According to PBE+D3(BJ), the neutral S vacancy in ordered In0.75Ga0.25Se0.75S0.25 (P3m1) (calculated in a cell of 32 atoms) has an average outward movement of the atoms coordinating the defect site of 0.355 angstrom and a maximum change in position of a host atom of 0.764 angstrom.

According to r²SCAN, the neutral Sb vacancy (next to 4 Al) in Al5GaP4Sb2 (P1) (calculated in a cell of 24 atoms) has an average outward movement of the atoms coordinating the defect site of -0.173 angstrom and a maximum change in position of a host atom of 0.832 angstrom.

According to GGA-PBEsol, a neutral Fe antisite on the Ta site in Fe4TaCa (F-43m) (calculated in a cell of 24 atoms) has an average outward movement of the atoms coordinating the defect site of -0.002 angstrom and a maximum change in position of a host atom of 0.111 angstrom.

According to PBE+D3(BJ), the neutral Te vacancy (site 6 of 6) in BiSb3Te6 (Cm) (calculated in a cell of 30 atoms) has an average outward movement of the atoms coordinating the defect site of -0.167 angstrom and a maximum change in position of a host atom of 0.403 angstrom.